[MACE-MPA-0 (machine-learned potential)] LaPdPtGe2 in F222, F222 order: energy of formation = -0.9 eV/atom
[HSE06] Sn2GeSiP4 in #82: theoretical band gap = 0.0 eV
[MVS] Cs2K2Mg4Sb3As in #107: mean electron mass = 0.33 m_e
[r2SCAN] LaHfSbO6 in P312: lattice constant a = 5.383 Å, lattice constant c = 5.148 Å, density = 6.878 g/cm³, mean distance to the nearest neighbour = 2.055 Å, shortest distance from Sb to its first shell of neighbours = 1.993 Å, longest distance from Sb to its first shell of neighbours = 1.993 Å
[AM05] CsGeO6Br in P312: shear modulus (Hill average) = 26.04 GPa, Young's modulus (Hill average) = 67.56 GPa, elastic constant C11 = 149.8 GPa, elastic constant C12 = 64.57 GPa, elastic constant C13 = 16.39 GPa
[PBEsol+SOC] NaLi2MoF6 in #148: largest spin moment on one atom = 2.536 μB, largest orbital moment on one atom, in size = 0.069 μB
[PBEsol] Sr2LuFeO6 in #225 (remark: not the ground state): largest spin moment on one atom = 2.339 μB
[rev-vdW-DF2] NbMo2Se4Te2 in P3m1: density of states within about 0.2 eV of the Fermi level = 0.464 states/eV per atom
[HSE12+SOC] C4H12Br6O4Ta2 in #2, at p = 0.5 GPa (remark: doubtful): mean electron mass = 6.48 m_e
[MACE-MPA-0 (machine-learned potential)] Cs2FeSe2O6 in #166: bulk modulus = 31 GPa
[PET-OMat-S (machine-learned potential)] C15b MgYNi4, uniaxially strained by -1% along [110]: volume = 14 Å³/atom
[HSE06+D3(BJ)] TiNb3S4Se4 in P3m1, at 3 GPa: theoretical band gap = 0.0 eV